Calculations on an O atom (neighbours Ga at 1.82 Å (which has 3 O), Ga at 1.85 Å (4 O), In at 2.28 Å (5 O); 3.26 Å from the defect) at an O vacancy (charge +1; the missing O was bonded to 1 Ga and 3 Zn; nearest metals Ga at 1.8 Å, Zn at 1.9 Å, Zn at 2.3 Å, Zn at 2.7 Å and Zn at 3.0 Å) in amorphous indium gallium zinc oxide with an atomic ratio of In:Ga:Zn = 1:3:6 with LAK on r²SCAN geometries (remark: a learned potential made the glass; this form is never the stable one in HSE06) yield a s-channel spin population in the atom's projector augmented-wave sphere of 0.003 electrons and a p-orbital spin population in the atom's PAW sphere of 0.042 electrons. With DFT (r2SCAN), we obtain for an In atom (neighbours O at 2.11, 2.15, 2.33 and 2.34 Å; nearest metal Ga at 2.95 Å; 1.94 Å from the defect) with the most spin in its sphere at an O vacancy (charge +1; the missing O was bonded to 1 In, 1 Ga and 2 Zn; nearest metals In at 1.9 Å, Zn at 2.3 Å, Zn at 2.4 Å, Ga at 2.7 Å and Zn at 3.6 Å) in reduced-density amorphous InGaZnO4 (ρ = 5.24 g cm⁻³) (remark: a learned potential made the glass; this form is never the stable one in HSE06) a s-channel spin population in the atom's projector augmented-wave sphere of 0.176 electrons, a p-orbital spin population in the atom's PAW sphere of 0.080 electrons and a l = 2 spin population in the atom's PAW augmentation sphere of -0.002 electrons.